Computed values

DFT (PBE) run on orthorhombic Ba2TiPbO6 [Amm2], +1.2% biaxial strain in the (100) plane finished: CBM effective mass = 0.70 m₀
DFT (r2SCAN) run on trigonal Hf2GeO6 [P-3m1], on the lattice of Hf2ZrO6 finished: average nearest-neighbor distance = 2.134 angstrom, mean distance between the germanium site and the 8 closest atoms = 2.132 angstrom
PBE+D3(BJ) run on trigonal LaInTe3 [P3m1] finished: polycrystalline shear modulus in the Voigt-Reuss-Hill approximation = 10.88 GPa, isotropic Young's modulus in the Voigt–Reuss–Hill (VRH) scheme = 29.25 GPa, elastic constant C11 = 48.48 GPa, elastic constant C12 = 23.89 GPa, elastic constant C13 = 25.17 GPa
SevenNet-0+D3(BJ) (machine-learned potential) run on trigonal In2Ga6Se5S3 [P3m1], +0.8% uniaxial strain along [11-20] finished: cell volume per atom = 25 Å³/atom
DFT (PBE) run on SnZrTe4, sheet, +2% biaxial strain in its plane finished: vacuum work function = 5.4 eV
DFT (LDA) run on rhombohedral Li2ClI [R-3m] finished: theoretical band gap Eg = 3.2 eV
AM05 run on Sb5AlAs6 [P-4m2], at 6 GPa finished: near-Fermi-level density of states (DOS, window half-width ≈ 0.4 eV) = 0.371 states/eV per atom
PET-OMat-S (machine-learned potential) run on monoclinic RuNi3Ge2Si2 [Pm] finished: K0 = 161 GPa
DFT (PBEsol) run on tetragonal ScGaN2 [P-4m2] finished: cell volume per atom = 13 Å³/atom
DFT (PBE) run on trigonal NbSi3C2Ge2 [P3m1] finished: E_f = 0.1 eV atom⁻¹
DFT (PBEsol) run on orthorhombic BC2As [Pmm2], +2% biaxial strain in the (100) plane finished: near-Fermi-level density of states (DOS, window half-width ≈ 0.2 eV) = 0.032 states/eV per atom, E_strained − E_unstrained = 13.92 meV atom⁻¹, average in-plane normal stress (+ tensile, − compressive) = 11.81 GPa
hybrid DFT (HSE06) run on TiNiSi [F-43m] finished: theoretical band gap Eg = 1.1 eV